Calculated properties

hafnium diboride (HfB<sub>2</sub>) [No. 191], Ca on the Hf site (Ca<sub>Hf</sub>), rich limits set by the pure elements or spontaneous vacancies, ignoring other compounds / RPBE on r2SCAN geometries (remark: not checked against measurements; may not be converged with the cell's size) / solution energy of Ca under Hf-rich conditions, relative to bulk Ca 2.54 eV / solution energy of Ca under B-rich conditions, relative to bulk Ca -0.40 eV
amorphous In-Ga-Zn oxide (In:Ga:Zn = 1:4:1), O atom (of a hydroxyl; neighbours Ga at 1.84 Å (which has 5 O), Zn at 1.93 Å (4 O); H at 0.993 Å; 0.99 Å from the defect) at interstitial H (charge +1; as a hydroxyl; nearest metals Zn at 2.5 Å, Ga at 2.5 Å, Ga at 2.6 Å, Zn at 2.6 Å and Ga at 2.7 Å) / LAK ΔSCF on r2SCAN geometries (remark: a learned potential made the glass; without the cell's charged background, about 0.2 eV higher per unit of positive charge) / O 1s BE shift vs. mean O BE of the defect-free film 0.92 eV
H transfer to the surface (SiH<sub>2</sub>I<sub>2</sub>* → SiHI<sub>2</sub>* + H*) on the Si-terminated (112) slab of tetragonal MoSi<sub>2</sub> with a preadsorbed Cl layer of 8.1 atoms nm⁻², 1.24 nm² cell / harmonic transition-state theory on rev-vdW-DF2 (remark: this method missed its lab check on clean surfaces' barriers; the surface itself rearranges; the layer has a lower arrangement that the search missed; the layer rearranges into a higher form than its reference, and a lower one may exist; may include a further rebuilding of the surface) / log10 of the forward rate constant in s⁻¹ at 200 °C -10.2 / log10 of the forward rate constant in s⁻¹ at 300 °C -6.3 / log10 of the forward rate constant in s⁻¹ at 400 °C -3.6
α-cristobalite SiO<sub>2</sub>(101) surface with 4.9 single silanol groups/nm², reaction O-BCl(OH)* + H2O → O-B(OH)2* + HCl (co-reactant's ligand exchange; following O-H* + BCl3 → O-BCl2* + HCl and then O-BCl2* + H2O → O-BCl(OH)* + HCl; the grafted B is bonded to one O of the surface), 1.63 nm² cell / transition-state theory on RPBE//r2SCAN+rVV10 (remark: r2SCAN+rVV10 missed its lab check on barriers) / log10 reaction rate (s⁻¹ per free site, from the gas, 1 Torr, 100 °C) -1.1 / log10 reaction rate (s⁻¹ per free site, from the gas, 1 Torr, 200 °C) -0.6 / log10 reaction rate (s⁻¹ per free site, from the gas, 1 Torr, 300 °C) -0.3 / log10 reaction rate (s⁻¹ per free site, from the gas, 1 Torr, 400 °C) 0.0 / log10 of the rate constant (s⁻¹) for reaction from the adsorbed state at 100 °C 5.7 / log10 of the rate constant (s⁻¹) for reaction from the adsorbed state at 200 °C 7.1
beta-gallium sesquioxide, Hf–vacancy complex (Hf<sub>Ga</sub>–V<sub>Ga</sub>), in its lowest form at each charge / DFT-r2SCAN (remark: not checked against measurements) / Ω<sub>rel</sub> at q = 0 3.7 Å^3
α-aluminum(III) oxide, Zn–vacancy complex (Zn<sub>Al</sub>–V<sub>Al</sub>), charge -1, spin 3/2, about C1 symmetry, nucleus: O with 3 Al at 1.87 to 1.93 Å, 3.26 Å from the atom with the most spin / DFT-HSE06 (remark: the ground state is unsure) / site-projected net spin of p character (PAW sphere) 0.640 electrons
ZrS<sub>2</sub>-supported PtSSe layer (S-Pt-Se upward) in AbC AcB registry, sites lettered from the bottom, anions in capitals, strained to a common lattice / r2SCAN+rVV10 (remark: not checked against measurements) / VBM relative to the vacuum level above (at 0.25 of the way from Γ to K) -5.706 eV / VBM weight on layer 1 from the bottom 18 % / VBM weight on layer 2 from the bottom 82 % / CBM energy at the M point referenced to the top-surface vacuum level -4.664 eV / fraction of the CBM state localized on layer 1 from the bottom 99 % / fraction of the CBM state localized on layer 2 from the bottom 1 %
gas-phase dissociative electron attachment e⁻ + NiMe2(cod) → NiMe2⁻ + cod, cod: 1,5-cyclooctadiene / r2SCAN-D4//ωB97X-D3(BJ) (remark: not checked against measurements) / thermochemical threshold at 0 K 0.72 eV
Ti2CN [I41/amd], Ca migration by the vacancy mechanism, an ordered alloy, on Ti's site, paired with a vacancy of Ti / optB86b-vdW on r2SCAN geometries (remark: not checked against measurements; activation energies built on it missed their lab check) / migration barrier in all three dimensions 4.37 eV / highest transition-state energy among the impurity hops, referenced to the ground-state impurity–vacancy complex 3.59 eV
amorphous In-Ga mixed oxide with a molar In-to-Ga ratio of 1:5, O atom (bonded to 1 In and 2 Ga; 2.90 Å from the defect) at an O vacancy holding two H (charge +2; as one H on metal and a hydroxyl; the missing O was bonded to 1 In and 2 Ga; nearest metals Ga at 1.8 Å, Ga at 1.9 Å, In at 2.5 Å, Ga at 3.2 Å and Ga at 3.6 Å) / LAK on r2SCAN geometries (remark: such values missed their lab check; a learned potential made the glass) / electric quadrupole coupling constant C_Q of the O-17 nucleus 5.03 MHz
missing O atom near the interface of Al-doped HfO<sub>2</sub>/SiO<sub>2</sub> on an Si(001) substrate, 0.8 Å into the amorphous SiO2 from interface 2, the first interface of SiO2 with HfO2, total charge 0, reaction: Si-Si + H2 → Si-H + H-Si / HISS (remark: one path at one site in one model; an end point may not be fully relaxed; may include a change elsewhere in the stack; the path dips below its end; not checked against measurements) / energy of reaction (final minus initial state) -0.30 eV
aluminium antimonide (AlSb), Ag interstitial defect (Ag<sub>i</sub>) / DD-RSH-CAM (remark: a lower state may be missing; spin-orbit coupling matters here, and is left out; less sure for a partly filled d or f shell; a charge may not be stable; this method missed its lab check) / (+/0) defect level above the top of the valence band 1.40 eV / (+/0) defect level below the bottom of the conduction band 0.39 eV
gas-phase dissociation SbH2(OtBu)⁻ → SbH2 + OtBu⁻ / ωB97M-V//ωB97X-D3(BJ) (remark: not checked against measurements) / dissociation energy at 0 K 1.01 eV
the reaction H2* → 2 H* on Ir(211) precovered with 2.2 acac per nm², 1.82 nm² cell, acac: acetylacetonate / RPBE//rev-vdW-DF2 (remark: not checked against measurements; it may split as it lands) / surface reaction energy ΔE, each adsorbate in its own cell -0.60 eV
N on O's site near the interface of amorphous HfO2 on amorphous InGa3Zn2O8, 1.1 Å into the amorphous HfO2 from interface 1, at a site bonded to 3 Hf, Fermi level at the VBM of amorphous InGa3Zn2O8, against N2 molecules and O2 molecules / HISS (remark: one site in one model; not checked against measurements) / E<sub>f</sub> (q = 0) 5.47 eV / E<sub>f</sub> (q = -1) 8.26 eV
MoCl5 adsorbed on hydroxylated wurtzite ZnO(0001), with 5.6 bridging OH per nm², coverage 0.92 per nm², intact / HSE06-D3//r2SCAN+rVV10 (remark: not checked against measurements; partly dissociated, with a bond stretched by over 18%; the slab has an unscreened polarization field; at best metastable, as a reacted form is lower in r2SCAN+rVV10; a bond of the surface opens) / adsorption energy (negative if bound) -5.26 eV
HfSiO4 [I41/amd], F on O's site next to N on O's site, in its lowest form at each charge / DD-r2SCAN (remark: the pair may not be bound; not checked against measurements) / lowest principal elastic dipole moment at charge +2 and E<sub>F</sub> = E<sub>v</sub> (positive sign: defect expands the lattice) -1.5 eV / intermediate principal value of the elastic dipole tensor (positive = expansive) for charge state +2, Fermi level at the VBM 5.9 eV / maximum eigenvalue of the elastic dipole tensor P<sub>ij</sub> for q = +2 and E<sub>F</sub> = E<sub>VBM</sub> (positive = expansive) 12.8 eV
bare bixbyite In2O3(111), recoil ejection of O from the surface, kick 50° from the outward normal at a random open azimuth to the O atom, which has 3 O-In bonds to the surface and is outermost, 1.78 nm² cell at 0 K / DFT-r2SCAN / mean d_O-In to the surface prior to the kick 2.14 Å / net atomic charge from Bader analysis of the O atom about to be kicked -1.22 e / average net atomic charge (Bader) per In atom bonded to it before the recoil is applied 1.90 e
non-crystalline In–Ga–Zn oxide with [In]:[Ga]:[Zn] = 3:1:2, Zn atom (bonded to 5 O; 3.90 Å from the defect) at an O vacancy with one H 3.3 Å away (charge -1; as H on metal; the missing O was bonded to 3 In and 1 Zn; the metals nearest to the vacant site are In at 1.7 Å, In at 2.1 Å, In at 2.5 Å, In at 2.7 Å and Zn at 3.7 Å) / LAK on r2SCAN geometries (remark: such values missed their lab check; a learned potential made the glass; it may ionize in a larger cell; metals trap two of the electrons, and in HSE06 such forms are almost never as stable as charge +1) / ⁶⁷Zn quadrupolar coupling constant C_Q -23.5 MHz
gaseous SiMe3(NHtBu), name: (tert-butylamino)trimethylsilane / G0W0@ωB97X-D3(BJ)//ωB97X-D3(BJ) / BE of occupied level 13 (levels counted from the highest, degeneracies grouped) 18.4 eV
antipolar orthorhombic (Pbca) ZrO2 with Sn on 6.25% of the cation sites, clamped to the polar phase's (111) plane at -2% biaxial strain, in its own lowest orientation, one quasi-random Zr30Sn2O64 cell / r2SCAN+rVV10 / average Bader charge of Sn 2.61 e / average Bader charge of Zr 2.69 e / average Bader charge of O -1.34 e
AlN(10-10), with one OH on each top Al and one H on each top N, band of the Hf-Cl stretch of Cl bonded to Hf (2 modes per cell) at the reacting site after the step O-H* + HfCl4 → O-HfCl3* + HCl, 0.9 nm² cell / HSE06-D3(BJ) (remark: not checked against measurements; this method's intensities are noisy here, and weak ones by twofold or more; the product may have lower forms; less sure, as it couples to atoms that were held) / integrated IR absorption intensity per cell, polarised along the surface normal 31 km/mol
MgZnO2 (Pmc21) with In on 12.5% of the Mg sites (2.6×10²¹ cm⁻³), ordered alloy, periodic array of neutral dopants, at the undoped r2SCAN lattice, no spin-orbit coupling / DFT-r2SCAN (remark: not checked against measurements; the Fermi level is uncertain) / Fermi energy E<sub>F</sub> above the conduction-band minimum (CBM) 1.401 eV
MgAl2O4 spinel [Fd-3m], interstitial W / r2SCAN with HSE06 band edges (remark: a lower state may be missing) / lower limit of the stable charge states -2 e
Si substituting for Ga near the a-SiO<sub>2</sub>/a-InGaZnO<sub>4</sub> interface, 0.7 Å into the amorphous InGaZnO4 from interface 2, at a site bonded to 4 O, Fermi level at the VBM of amorphous InGaZnO4, against Si and α-Ga / HISS (remark: one site in one model; a hybrid's energy for a metal is a doubtful reference; not checked against measurements) / E<sub>f</sub> (q = +1) -5.09 eV
tantalum(III) nitride (TaN) [No. 187], cleavage through a sheet of Mo on Ta sites in the (10-10) plane, WC-type structure, 2.95 Mo per nm² or 1 per 4 primitive cells of the plane, neutral cell, cut between atomic planes 1.70 Å apart, with N outermost on one side and Ta on the other / DFT-r2SCAN (remark: r2SCAN probably overstates the clean faces' magnetism) / decohesion stress at 0.25 Å opening without atomic relaxation 46.9 GPa / decohesion stress at 0.45 Å opening without atomic relaxation 58.2 GPa / decohesion stress at 0.65 Å opening without atomic relaxation 53.6 GPa / decohesion stress at 0.9 Å opening without atomic relaxation 43.7 GPa / decohesion stress at 1.4 Å opening without atomic relaxation 14.9 GPa / decohesion stress at 2.2 Å opening without atomic relaxation 2.52 GPa
gaseous PH2(SiH3), name: (silyl)phosphine / binary-encounter-Bethe (BEB) theory on G0W0 levels//ωB97X-D3(BJ) (remark: not checked against measurements) / total electron-impact ionization cross section at 100 eV 8.57 Å² / total electron-impact ionization cross section at 200 eV 6.26 Å² / total electron-impact ionization cross section at 500 eV 3.43 Å² / total electron-impact ionization cross section at 1000 eV 2.02 Å²
bare InP(110), surface In atom (bonded to 3 P, and to As of the adsorbate; 0.5 Å below the adsorbate-free surface's top heavy atom) beside intact adsorbed AsH3, coverage 0.68 per nm² / r2SCAN+rVV10 / internuclear distance of the indium-phosphorus bond 2.53 Å / In–As bond length to the adsorbate 2.87 Å
Ni2Si [Pnma], randomly placed Si vacancies, 12.0 per 100 lattice sites, or 36% of the Si sites, begun with parallel moments / DFT-PBEsol (remark: the lattice partly rebuilt itself on relaxing; not fully relaxed) / mean absolute local magnetic moment 0.00 Bohr magnetons / maximum absolute atomic magnetic moment 0.08 Bohr magnetons
rock-salt ZnO co-doped with 8.33 at.% Li and 8.33 at.% Sc (cation basis), stress-free, one quasi-random Zn40Li4Sc4O48 cell / r2SCAN+rVV10 / unit-cell volume per cation site 19.35 Å^3
m-zirconium(IV) oxide, Ga–Nb complex (Ga<sub>Zr</sub>–Nb<sub>Zr</sub>), charge +1, spin 1/2, about C1 symmetry, nucleus: O with 1 Ga at 2.15 Å and 2 Zr at 2.27 to 2.31 Å, with the most spin / DD-PBE0 on HSE06 geometries (remark: a lower, rearranged state exists) / isotropic ¹⁷O HFCC -45.2 MHz / axial component of the ¹⁷O hyperfine tensor, (A∥ − A<sub>iso</sub>)/2 -127 MHz / ¹⁷O C<sub>Q</sub> -14.2 MHz / Voronoi spin population of the atom 0.872 electrons
ruthenium monosilicide (RuSi) [No. 221], in biaxial tension in (110), equal strains in the plane, free along its normal / DFT-r2SCAN (remark: run without spin, though a magnetic state lies lower at the highest stress; past the first instability in r2SCAN) / out-of-plane strain at 6% biaxial strain -4.9 % / out-of-plane strain at 8% biaxial strain -6.5 % / out-of-plane strain at 10% biaxial strain -8.2 % / out-of-plane strain at 12% biaxial strain -10.0 % / out-of-plane strain at 14% biaxial strain -12.0 %